With HSE06 on r²SCAN geometries, we obtain for an O atom (bonded to 1 In and 2 Ga; 2.60 Å from the defect) at interstitial H (charge +1; as a hydroxyl; nearest metals Ga at 2.4 Å, Ga at 2.5 Å, In at 2.6 Å, In at 2.9 Å and In at 3.1 Å) in amorphous In-Ga oxide (In:Ga = 1:2) (remark: such values missed their lab check; a learned potential made the glass) a quadrupole coupling C_Q of ¹⁷O of 6.36 MHz.
Calculations on Cl⁺ fragment ion production via e⁻ + SnCl3I → SnCl2I + Cl⁺ + 2e⁻ in the gas phase with ωB97M-V//ωB97X-D3(BJ) (remark: not checked against measurements) yield a thermochemical threshold energy at 0 K of 16.48 eV.
Calculations on LuAgSn [P-62m] (r2SCAN-relaxed structure) with HSE06 yield a ballistic conductance per area (across the (0001) plane) of 0.125 ×10¹⁵ S/m², a ballistic conductance per area (across the (10-10) plane) of 0.0767 ×10¹⁵ S/m², a ballistic conductance per area (across the (11-20) plane) of 0.0746 ×10¹⁵ S/m² and a ballistic conductance per area (across the (10-11) plane) of 0.115 ×10¹⁵ S/m².
Calculations on V_O defect in the interface region of Al2O3 on GaN(0001) (3.1 Å deep in a-Al2O3 on Ga-face GaN (0001), interface 1, 3 Al neighbours) with r2SCAN (remark: one site in one model; shallow levels aren't counted; a lower structure may be missing) yield a stable charge with the Fermi level at the VBM of GaN of 2 e and a stable charge with the Fermi level at the CBM of GaN of 0.00 e.
Calculations on one triplet O2 molecule in BPSG oxide with atomic ratios B/Si = 3/14 and P/Si = 2/14 (simulation cell Si28B6P4O75) (at one cell's bottleneck, in a ring of 5 Si, 1 B, 1 P and 7 O atoms, centred 1.99 Å from the nearest atom of the undisturbed glass, closest contact O to O 2.50 Å) with r²SCAN+rVV10 (remark: the glass is a bond-switching model; the search can miss sites where the gas takes an electron or reacts) yield a length of the hop over the barrier of 4.5 Å, a largest net move of an atom of the glass in the hop over the barrier of 0.3 Å, a barrier of that single hop from its shallower side (at coarser settings) of 0.29 eV and a barrier of that single hop from its deeper side (at coarser settings) of 0.70 eV.
Calculations on the gas-phase dissociation n-C5H12 → CH3CHCH2CH2CH3 + H (parent molecule: pentane) with CCSD(T)//ωB97X-D3(BJ) (remark: not checked against measurements) yield a bond dissociation energy at 0 K of 4.19 eV.
Calculations on the He–Rh pair (neutral atoms, isolated) (lowest-lying state found, classical elastic scattering, repulsive part of the interaction, Rh initially at rest, vs. He lab kinetic energy) with scalar-relativistic r²SCAN (remark: not checked against measurements) yield a nuclear stopping cross section (at 104 eV) of 11.3 eV Å², a nuclear stopping cross section (at 312 eV) of 17.7 eV Å², a nuclear stopping cross section (at 1039 eV) of 24.9 eV Å² and a nuclear stopping cross section (at 3117 eV) of 26.7 eV Å².
Calculations on the etch step (*Si)SiH2F + HF(g) + H2O(g) → *SiH + H2O(g) + SiH2F2(g) (HF breaking the last Si-Si back bond, with H2O as the proton's relay) on Si(111), with one H on each top Si atom (1.15 nm² cell) with RPBE//r²SCAN+rVV10 (remark: not checked against measurements) yield a co-adsorption energy of both molecules before reaction (negative if bound) of -0.28 eV, a reaction energy (from the separated reactants to the separated products) of -1.36 eV, a reaction energy (from the separated reactants to the adsorbed products, before desorption) of -1.20 eV and a desorption energy of both gaseous products of -0.16 eV.
With scalar-relativistic r²SCAN, we obtain for the Cd–Cs pair (neutral atoms, isolated) (lowest electronic state found, head-on collision, vs. center-of-mass energy) (remark: not checked against measurements) a distance of closest approach (at 1 eV) of 2.773 Å, a distance of closest approach (at 3 eV) of 2.352 Å, a distance of closest approach (at 10 eV) of 1.930 Å, a distance of closest approach (at 30 eV) of 1.590 Å, a distance of closest approach (at 100 eV) of 1.259 Å and a distance of closest approach (at 300 eV) of 1.000 Å.
With ωB97M-V/SMD//B3LYP-D4, we obtain for the Ge(SiH3)(OH)2-SiH3 + H2O2 reaction in water (Ge–Si bond oxidation, cluster model of SiGe) (2 more waters included explicitly, 1 mol dm⁻³ etchant, oxidation proceeds stepwise) (remark: this method missed its lab check; in ωB97M-V/SMD it lies below a neighboring minimum, so is no barrier from that side) a Gibbs energy of the first transition state relative to the separated reactants (Si-O forms and 2 H transfers, 25 °C) of 79.2 kJ/mol and a Gibbs energy of the second transition state relative to the separated reactants (H transfer, 25 °C) of 78.3 kJ/mol.
Calculations on the gas-phase oxidative addition RhCl(PF3) + CH3CH2I → Rh(C2H5)ClI(PF3) with ωB97M-V//ωB97X-D3(BJ) (remark: this method missed its lab check on transition metals' reaction enthalpies) yield a reaction enthalpy at 298 K of -168.2 kJ/mol, a Gibbs energy of reaction at 100 °C and 1 bar of -97.8 kJ/mol, a Gibbs energy of reaction at 200 °C and 1 bar of -78.5 kJ/mol, a Gibbs energy of reaction at 300 °C and 1 bar of -59.4 kJ/mol and a Gibbs energy of reaction at 400 °C and 1 bar of -40.4 kJ/mol.
Calculations on an In atom (with a share of the trapped electrons; neighbours O at 2.07, 2.15 and 2.27 Å; nearest metal Ga at 2.70 Å; 2.58 Å from the defect) at interstitial H (charge -1; as a hydroxyl; nearest metals In at 2.6 Å, Ga at 2.6 Å, In at 2.6 Å, Ga at 2.9 Å and Ga at 3.3 Å) in a-InGaZnO (In:Ga:Zn = 1:2:1) with HSE06 ΔSCF on r²SCAN geometries (remark: not checked against measurements; a learned potential made the glass; metals trap two of the electrons, and in HSE06 such forms are almost never as stable as charge +1; includes a lasting rearrangement of the glass; without the cell's charged background, about 0.2 eV higher per unit of positive charge) yield a core-level In 3d binding-energy shift (relative to its element's mean in the defect-free film) of 0.05 eV.